First-principles data

Compound & Symmetry & Theory & Result \\
\hline
RaPuO4(OH)·H2O & P-1, triclinic & r²SCAN & nearest neighbours (O–H) 0.97 Å; nearest neighbours (Pu–O) 1.86 Å; nearest neighbours (Ra–O) 2.73 Å \\
Sc3MgRh2 & P4/mmm & r²SCAN & nearest neighbours (Sc–Rh) 2.75 Å; nearest neighbours (Sc–Mg) 3.19 Å \\
AgIBr2 & C2/m, monoclinic & r2SCAN+rVV10 & nearest neighbours (I–Br) 2.74 Å; nearest neighbours (Ag–Br) 2.83 Å \\
BaZnOSe & P63mc, hexagonal & r²SCAN & nearest neighbours (Zn–O) 1.89 Å; nearest neighbours (Ba–O) 2.54 Å; nearest neighbours (Zn–Se) 2.56 Å \\
scandium(III) telluride & R-3, rhombohedral & r2SCAN+rVV10 & nearest neighbours (Sc–Te) 2.90 Å \\
CaCuP4O12 & C2/c, monoclinic & r²SCAN & nearest neighbours (P–O) 1.47 Å; nearest neighbours (Cu–O) 1.97 Å; nearest neighbours (Ca–O) 2.24 Å \\
Li3Zn2Sn4 & P63/mmc & r²SCAN & nearest neighbours (Zn–Sn) 2.69 Å; nearest neighbours (Li–Zn) 2.79 Å; nearest neighbours (Li–Sn) 2.99 Å \\
TiVCu4Zn2 & P4/mmm, tetragonal & r²SCAN & nearest neighbours (Cu–Zn) 2.55 Å; nearest neighbours (V–Cu) 2.55 Å; nearest neighbours (Ti–Cu) 2.57 Å \\
ternary skutterudite Rh2Ge3S3 & R-3, rhombohedral & r²SCAN & nearest neighbours (Ge–S) 2.37 Å; nearest neighbours (Rh–Ge) 2.38 Å; nearest neighbours (Rh–S) 2.40 Å \\
PrNi2Si2 & I4/mmm & r²SCAN & nearest neighbours (Ni–Si) 2.32 Å; nearest neighbours (Pr–Si) 3.14 Å \\
OsSb2 & Pnnm & r²SCAN & nearest neighbours (Os–Sb) 2.65 Å \\
Hf4NiIr3 & I4/mmm, tetragonal & r²SCAN & nearest neighbours (Hf–Ir) 2.72 Å; nearest neighbours (Hf–Ni) 2.80 Å \\
Cu7Zn5 & Cm, monoclinic & r²SCAN & nearest neighbours (Cu–Zn) 2.51 Å; nearest neighbours (Cu–Cu) 2.52 Å \\
Li2BaCl4 & I-42d, tetragonal & r2SCAN+rVV10 & nearest neighbours (Li–Cl) 2.36 Å; nearest neighbours (Ba–Cl) 3.05 Å \\
Mg3Pd4As & R-3m & r²SCAN & nearest neighbours (Pd–As) 2.68 Å; nearest neighbours (Mg–Pd) 2.71 Å \\
La2Pd6GeB & R-3m, rhombohedral & r²SCAN & nearest neighbours (Pd–B) 2.09 Å; nearest neighbours (Pd–Ge) 2.57 Å; nearest neighbours (La–Pd) 3.01 Å \\
La7Zn3 & C2/m, monoclinic & r²SCAN & nearest neighbours (La–Zn) 3.09 Å \\
AgInAl4Se8 & C2, monoclinic & r2SCAN+rVV10 & nearest neighbours (Al–Se) 2.35 Å; nearest neighbours (Ag–Se) 2.61 Å; nearest neighbours (In–Se) 2.61 Å \\
MoCrIr6 & P-6m2 & r²SCAN & nearest neighbours (Cr–Ir) 2.69 Å; nearest neighbours (Ir–Ir) 2.69 Å; nearest neighbours (Mo–Ir) 2.69 Å \\
Sc4BCl5 & C2/m, monoclinic & r²SCAN & nearest neighbours (Sc–B) 2.28 Å; nearest neighbours (Sc–Cl) 2.55 Å \\
hcp xenon & P63/mmc, hexagonal & r2SCAN+rVV10 & nearest neighbours (Xe–Xe) 4.33 Å \\
BiSbP & P-1, triclinic & r2SCAN+rVV10 & nearest neighbours (P–P) 2.20 Å; nearest neighbours (Sb–P) 2.59 Å; nearest neighbours (Bi–P) 2.74 Å \\
Ta2CuP & P21/m, monoclinic & r²SCAN & nearest neighbours (Cu–P) 2.24 Å; nearest neighbours (Ta–P) 2.56 Å \\
blue vitriol (CuSO4·5H2O) & - & r2SCAN+rVV10 & nearest neighbours (H–O) 0.97 Å; nearest neighbours (S–O) 1.48 Å; nearest neighbours (Cu–O) 1.91 Å \\
Mg3Ag4Ge & I4/mmm, tetragonal & r²SCAN & nearest neighbours (Ag–Ge) 2.86 Å; nearest neighbours (Mg–Ag) 2.86 Å \\
CrSiAsO & Pmc21, orthorhombic & r²SCAN & nearest neighbours (Si–O) 1.63 Å; nearest neighbours (Cr–O) 1.97 Å; nearest neighbours (Si–As) 2.30 Å \\
La4IrAl & F-43m & r²SCAN & nearest neighbours (Al–Al) 2.91 Å; nearest neighbours (La–Ir) 2.91 Å; nearest neighbours (La–Al) 3.54 Å \\
KGdSiTe4 & P21 & r2SCAN+rVV10 & nearest neighbours (Si–Te) 2.48 Å; nearest neighbours (Gd–Te) 3.14 Å; nearest neighbours (K–Te) 3.54 Å \\
C12H20Cl2ORuS & P-1, triclinic & r2SCAN+rVV10 & nearest neighbours (H–C) 1.08 Å; nearest neighbours (C–C) 1.40 Å; nearest neighbours (O–S) 1.48 Å; nearest neighbours (Ru–C) 2.19 Å; nearest neighbours (Ru–Cl) 2.41 Å \\
VPdAu & I4mm, tetragonal & r²SCAN & nearest neighbours (V–Pd) 2.69 Å; nearest neighbours (V–Au) 2.79 Å \\
Sc2CuAuSn2 & Pm, monoclinic & r²SCAN & nearest neighbours (Cu–Sn) 2.66 Å; nearest neighbours (Sc–Cu) 2.69 Å; nearest neighbours (Sc–Au) 2.75 Å; nearest neighbours (Au–Sn) 2.76 Å \\
CePd2Zn3 & P6/mmm, hexagonal & r²SCAN & nearest neighbours (Pd–Zn) 2.64 Å; nearest neighbours (Ce–Pd) 3.09 Å \\